Computed values

[PET-OMat-S (machine-learned potential)] ThPtPb [#189]: K0 = 107 GPa